Computed values

## C₄HfTi₂W (R3̄m, No. 166)
PBEsol results
mean density of states in a window of roughly ±0.4 eV centred on EF: 0.283 states/eV per atom

## CN₂Zr₃ (P6̄m2, No. 187), F(N) center (site 1 of 2), substitution level 1/12
HSE06 results
substitution energy E_sub: -0.3 eV

## BaI₂MgS₂Sr (I4mm, No. 107)
PBEsol results
directionally averaged hole effective mass (harmonic mean): 0.799 mₑ
Hill-averaged shear modulus GH: 19.23 GPa
VRH-averaged elastic modulus E: 49.12 GPa
maximum zone-centre vibrational frequency of the computational cell: 383.1 cm^-1
enthalpy of mixing ΔH_mix from the I4/mmm end members Ba₂MgS₂I₂ and Sr₂MgS₂I₂: 0.953 meV/atom
νH: 0.278

## BLiMnO₃ (P6̄, No. 174), neutral V(O) center (site 3 of 3), supercell size: 36 atoms
HSE06 results
remark: not the ground state
average outward breathing displacement of the defect's nearest neighbours: -0.140 angstrom
maximum host-atom displacement: 0.288 angstrom

## BaMnO₆Pt (P312, No. 149), neutral Pt(Mn) center, supercell size: 54 atoms
SCAN+rVV10 results
total spin moment per cell: 3 μ_B
maximum atom-resolved spin moment: 2.528 μ_B

## AlCu₃In₂Y₃ (Amm2, No. 38)
AM05 results
mean density of states in a window of roughly ±0.4 eV centred on EF: 0.536 states/eV per atom

## Sb₂SnSr₂ (100) surface (P4/mbm, No. 127), film 12.3 angstroms in thickness
PET-OMAD-S (machine-learned potential) results
surface formation energy: 0.4 J m⁻²

## Ge₃N₄, (0001)-oriented film, ca. 8 Å thick, outermost nitrogen exchanged for arsenic
r2SCAN results
CBM depth below vacuum: 4.6 eV